Task: estimate the PBEsol+D3(BJ) result for Ag1 I3 Mg1 (space group No. 148).
Answer: orientationally averaged effective hole mass (harmonic average) 0.710 m_e

Q: What does r2SCAN give for Ba1 O3 Pd1 (space group No. 186) (remark: doubtful)?
A: The orientationally averaged effective hole mass (harmonic average) is 3.204 m_e.

Task: estimate the HSE06 result for Ge2 Mg2 P1 Sb3 (space group No. 5).
Answer: orientationally averaged effective hole mass (harmonic average) 0.178 m_e, Hill-averaged shear modulus GH 23.97 GPa, Hill-averaged Young's modulus 62.03 GPa, highest zone-center phonon frequency of the computed cell 354.4 cm⁻¹, polycrystalline Poisson's ratio ν (Hill average) 0.294 and longitudinal wave speed cL in a polycrystal 4.384 km s⁻¹

Q: What does PBEsol give for MgZn5GeO8 (space group Immm)?
A: The orientationally averaged effective hole mass (harmonic average) is 0.839 m_e, the Hill-averaged shear modulus GH is 66.73 GPa, the Hill-averaged Young's modulus is 175.9 GPa, the highest zone-center phonon frequency of the computed cell is 586.8 cm⁻¹, the ΔH_mix relative to Mg6GeO8 (Fm-3m) and Zn6GeO8 (Fm-3m) is -1.613 meV/atom and the polycrystalline Poisson's ratio ν (Hill average) is 0.318.

Task: estimate the GLLB-SC result for Hf1 S8 Si2 Ti1 (space group No. 119).
Answer: orientationally averaged effective hole mass (harmonic average) 1.040 m_e

Q: What does r2SCAN give for K2NaAg3Sb2 (space group R-3m)?
A: The orientationally averaged effective hole mass (harmonic average) is 0.730 m_e.

Q: What does r²SCAN+D4+SOC give for Sr2HgAs2 (space group Cmc21)?
A: The orientationally averaged effective hole mass (harmonic average) is 0.192 m_e.

Task: estimate the PBEsol result for Ag1 Ga1 S1 Te1 (space group No. 24) (remark: doubtful).
Answer: orientationally averaged effective hole mass (harmonic average) 0.170 m_e